Calculated properties

Task: estimate the OFR2 result for Co4SrBaO8 [P-3] (under uniaxial strain of +3% in the [0001] direction).
Answer: computed bandgap energy 0.00 eV

Task: estimate the GGA-PBEsol result for Rb2SiH6 [Fm-3m] (on the lattice of Cs2SiH6).
Answer: Poisson's ratio from the Hill-averaged bulk and shear moduli 0.175, longitudinal wave speed c_L in a polycrystal 2.966 km/s, polycrystalline shear wave velocity 1.861 km/s and Debye temperature (elastic) 241.6 K

Q: What does HSE give for AuGa4Sb [R-3m]?
A: The formation energy per atom is -0.04 eV per atom.

Q: What does BLYP give for Ga2Ti6C [Fm-3m] (remark: doubtful: the smearing may have much effect on the result)?
A: The net magnetization is 0.11 Bohr magnetons per atom.

Q: What does HSE12s give for Sc3InN4 [Imm2] (constrained to the GaSc3N4 lattice)?
A: The computed bandgap energy is 2.80 eV.

Task: estimate the AM05 result for TiHg [P4/nmm] (remark: doubtful: it includes the strain energy of another functional's geometry).
Answer: formation energy per atom -0.20 eV per atom

Task: estimate the optB88-vdW result for PbSn2ZnTe4 [P4mm].
Answer: density of states N(E) averaged over approximately E_F ± 0.2 eV 0.148 states/eV per atom

Q: What does HISS give for PtRh2Sc3 [P4/mmm] (remark: doubtful: the k-mesh, or the interpolation on it, may be too coarse)?
A: The atomic volume is 16.8 Å³/atom.

Task: estimate the LDA result for Bi2Pb7 [P-31m] (-0.8% (0001) biaxial strain).
Answer: atomic volume 28.8 Å³/atom

Q: What does PET-OMAD-S (machine-learned potential) give for Mo2Zr3HfSi4 [Amm2] ((001)-plane biaxial strain: +2%, cell clamped out of plane)?
A: The strain-induced change in total energy is 14.43 meV per atom and the ⟨σ_∥⟩ (tension positive) is 6.651 GPa.

Task: estimate the GGA-PBEsol result for RbTaCl6 [R-3m] (remark: doubtful: two programs disagree under PBEsol).
Answer: atomic volume 29.4 Å³/atom

Task: estimate the PET-MAD-S 1.6 (machine-learned potential) result for ZnCd3S2Te2 [Pmm2].
Answer: min. optical phonon freq. at Γ (imag. as negative) 30.67 1/cm